Computed values

At the rVV10 level, SnZrS3Se in Cm shows a volume per atom of 24.5 A^3/atom.